First-principles data

DFT-PBEsol gives monoclinic La$_4$SiAs$_2$Se [P2/m, No. 10] a Voigt–Reuss–Hill shear modulus of 38.47 GPa, an E$_{Hill}$ of 97.25 GPa and a ν (Hill average) of 0.264.
rev-vdW-DF2 gives a neutral copper monovacancy in hexagonal CuNiSr$_2$As$_2$ [P$\bar{6}$m2, No. 187] (supercell size: 24 atoms) (remark: doubtful) a DOS within ~0.4 eV of E$_F$ of 0.514 states/eV per atom.
DFT (r2SCAN) gives hexagonal InCaGe [P6$_3$/mmc, No. 194] a lattice parameter a of 4.464 Å and a c-axis length of 17.59 Å.
DFT (r2SCAN) gives tetragonal Zn$_2$HfMg [P4/mmm, No. 123] a lattice parameter a of 4.483 Å, a c-axis length of 3.438 Å, a density ρ of 8.014 g/cc, an average nearest-neighbour interatomic distance of 2.825 Å and a mean Zn–neighbor distance (14 nearest neighbors) of 3.011 Å.
DFT-PBEsol predicts that tetragonal InCu$_2$Au [I$\bar{4}$m2, No. 119] has a DOS within ~0.4 eV of E$_F$ of 0.290 states/eV per atom.
DFT-PBEsol predicts that BaPt2Ga2 [P4/nmm] has an E$_{form}$ of -0.8 eV per atom.
N12 predicts that a substitutional cadmium impurity at the tin site in orthorhombic SnNi$_2$As [Pmmn, No. 59] (on 1 of 8 sublattice sites) has a DOS within ~0.4 eV of E$_F$ of 0.502 states/eV per atom.
DFT (r2SCAN) gives cubic Zr$_4$As$_3$N [Pm$\bar{3}$m, No. 221] a DOS within ~0.4 eV of E$_F$ of 0.482 states/eV per atom and a Γ-point frequency of the computational cell's topmost phonon branch of 285.5 cm^-1.
r²SCAN+rVV10 predicts that orthorhombic ScGeTe$_4$ [Cmc2$_1$, No. 36] has a DOS within ~0.4 eV of E$_F$ of 0.391 states/eV per atom.
rSCAN predicts that a substitutional gallium impurity at the iron site (site 3 of 3) in trigonal Fe$_2$TiBa$_3$O$_9$ [P$\bar{3}$m1, No. 164] (on 1 of 4 sublattice sites) has a net μ$_{spin}$ per cell of 11 Bohr magnetons and a maximum site-projected spin moment of 4.098 Bohr magnetons.
hybrid DFT (HSE06) gives a substitutional selenium impurity at the phosphorus site (site 4 of 5) in orthorhombic Nb$_8$AsP$_7$ [Amm2, No. 38] (on 1 of 14 sublattice sites) a DOS within ~0.4 eV of E$_F$ of 0.231 states/eV per atom.
mBEEF predicts that Y4CBiSb [Cmcm] (remark: doubtful: it includes the strain energy of another functional's geometry) has an energy of mixing ΔE$_{mix}$ (reference states: Y$_4$CSb$_2$ and Y$_4$CBi$_2$, both in space group I4/mmm) of 2.224 meV/atom.